DFT results

[GGA-PBE] orthorhombic Sn4SiGe5 (Imm2, No. 44), -1.5% (001) biaxial strain: V/N = 28 Å³ per atom